Formula & Space group & Case & Functional & Remark & Result \\
\hline
HfFe4Al8 & #139 & - & hybrid DFT (HSE06) & - & DOS within ~0.4 eV of EF 0.322 states/eV per atom; spin polarization near the Fermi level -20.88 %; largest on-site spin moment 2.483 μB \\
Ca2Al3Si4 & #4 & neutral Si self-interstitial, 36-atom cell & DFT (r2SCAN) & - & DOS within ~0.4 eV of EF 0.357 states/eV per atom \\
Pd3Te & I-4 & - & DFT (r2SCAN) & - & DOS within ~0.4 eV of EF 0.405 states/eV per atom \\
NaIrPb2O6 & R3 & neutral H interstitial, 40-atom cell & DFT (r2SCAN) & - & DOS within ~0.4 eV of EF 0.364 states/eV per atom \\
Co2Al5 & #194 & Rh substituting for Co (6-fold site), 1 in 8 & hybrid DFT (HSE06) & doubtful: the average over energy may be far from the value at the Fermi level itself, and can even change the other way & DOS within ~0.4 eV of EF 0.143 states/eV per atom \\
Pd2B & #58 & - & GAM & - & DOS within ~0.4 eV of EF 0.263 states/eV per atom \\
CsCl-type CoSi & #221 & In substituting for Co, 12.5% In & hybrid DFT (HSE06) & - & DOS within ~0.4 eV of EF 0.218 states/eV per atom; spin polarization near the Fermi level 6.52 %; largest on-site spin moment 0.931 μB \\
Mg2AuGa2 & #12 & Al substituting for Mg (9-fold site), 1 in 12 & hybrid DFT (HSE06) & - & DOS within ~0.4 eV of EF 0.262 states/eV per atom \\
NbW2Mo5 & #139 & neutral antisite Mo on the W sublattice, 32-atom cell & DFT (r2SCAN) & - & DOS within ~0.4 eV of EF 0.473 states/eV per atom \\
Sc3Zr3FeBi2 & #189 & W substituting for Zr, 16.7% W & DFT (PBEsol) & - & DOS within ~0.4 eV of EF 1.044 states/eV per atom \\
Hf3ZrS5Te3 & #156 & - & r2SCAN-L & - & DOS within ~0.4 eV of EF 0.210 states/eV per atom \\
Ba2Rh3PdSb4 & P-4m2 & neutral Sb-on-Rh antisite (5-fold site), 30-atom cell & DFT (r2SCAN) & - & DOS within ~0.4 eV of EF 0.542 states/eV per atom \\
IrCo6 & #187 & - & hybrid DFT (HSE06) & - & DOS within ~0.4 eV of EF 0.416 states/eV per atom; spin polarization near the Fermi level -24.05 %; largest on-site spin moment 2.119 μB \\
Ti4MoSi3 & Cmmm & neutral Si-on-Mo antisite, 32-atom cell & r2SCAN+D3(BJ) & - & DOS within ~0.4 eV of EF 0.693 states/eV per atom \\
Ca4LaY3Te8 & #166 & - & DFT-LDA & - & DOS within ~0.4 eV of EF 0.430 states/eV per atom \\
Sc2PtSn & #11 & neutral Pt vacancy, 32-atom cell & HSE12s & - & DOS within ~0.4 eV of EF 0.339 states/eV per atom \\
Au8Al3 & R-3c & - & optB86b-vdW & - & DOS within ~0.4 eV of EF 0.202 states/eV per atom \\
Ti5Sn3 & #193 & As substituting for Sn, 16.7% As & AM05 & - & DOS within ~0.4 eV of EF 0.925 states/eV per atom \\
ScAuGa & #187 & - & GAM & - & DOS within ~0.4 eV of EF 0.591 states/eV per atom \\
Au7Ag5 & #12 & neutral Ag vacancy (next to 2 Ag and 10 Au), 36-atom cell & hybrid DFT (HSE06) & - & DOS within ~0.4 eV of EF 0.221 states/eV per atom \\
Sc5Si3 & #193 & - & MS2 & - & DOS within ~0.4 eV of EF 0.589 states/eV per atom \\
MgRh2 & #227 & - & hybrid DFT (HSE06) & - & DOS within ~0.4 eV of EF 0.584 states/eV per atom; modulus of rigidity (Hill average) 68.91 GPa; Hill-averaged Young's modulus 181.7 GPa; C11 233.4 GPa; C12 133.4 GPa; C44 85.42 GPa \\
Ta3W3S6SbTe5 & #157 & close pair & r2SCAN+D3(BJ) & - & DOS within ~0.4 eV of EF 0.437 states/eV per atom \\
VSe2 & #194 & neutral vanadium vacancy (site 1 of 2), 36-atom cell & rVV10 & - & DOS within ~0.4 eV of EF 0.588 states/eV per atom; spin polarization near the Fermi level -9.06 %; net spin magnetization integrated over the cell 7.8 μB; largest on-site spin moment 0.930 μB \\